Calculated properties

According to DFT (PBEsol), wurtzite AlN with Mg on 8.33% of the cation sites and Ti on 8.33% of the cation sites ((0001) film at -2% biaxial strain, one quasi-random Al40Mg4Ti4N48 cell) (remark: not checked against measurements) has a lattice constant a of 3.093 Å and a lattice constant c of 5.058 Å.

At the HSE06 on r²SCAN geometries level, an In atom (bonded to 5 O; 3.66 Å from the defect) at an O vacancy holding one H (charge +1; as H on metal; the missing O was bonded to 1 In and 3 Zn; nearest metals Zn at 1.7 Å, In at 2.2 Å, Zn at 2.4 Å, Zn at 2.5 Å and In at 3.3 Å) in amorphous indium zinc oxide with an atomic In:Zn ratio of 1:1 (remark: such values missed their lab check, which had only other elements; a learned potential made the glass) shows a quadrupole coupling C_Q of ¹¹⁵In of -117 MHz.

According to r²SCAN-D4//ωB97X-D3(BJ), H⁻ production by DEA to gas-phase GeH₂(SiH₃) with GeH(SiH₃) as the neutral fragment (remark: not checked against measurements) has a thermochemical threshold energy at 0 K of 2.04 eV.

According to r²SCAN with a full core hole, an O atom (neighbours Ga at 1.94 Å (which has 4 O), Zn at 2.06 Å (5 O), In at 2.07 Å (6 O), In at 2.23 Å (5 O)) in a-InGaZnO (In:Ga:Zn = 2:1:1) (quenched, defect-free, sample ID 4, 1 eV broadening applied, energy calibrant: measured ZnO peak) (remark: such values missed their lab check; a learned potential made the glass) has an onset of the O K-edge absorption (where the cross-section reaches 0.25 Mb) of 531.94 eV, a centroid of the O K-edge absorption (over 528 to 548 eV) of 538.80 eV, a peak energy of the O K-edge absorption (1st of 4 peaks) of 533.8 eV, a peak energy of the O K-edge absorption (2nd of 4 peaks) of 537.5 eV, a peak energy of the O K-edge absorption (3rd of 4 peaks) of 539.7 eV and a peak energy of the O K-edge absorption (4th of 4 peaks) of 546.7 eV.